First-principles data

Compound & Space group & System & Functional & Remark & Highest-frequency Γ mode without LO–TO splitting [cm^-1] \\
\hline
In4GaPAs4 & R3m & +4.5% biaxial strain in the (0001) plane & GGA-PBEsol & without LO-TO splitting & 326 \\
La2InGe & Fm-3m & - & SevenNet-0 (machine-learned potential) & without LO-TO splitting & 67 \\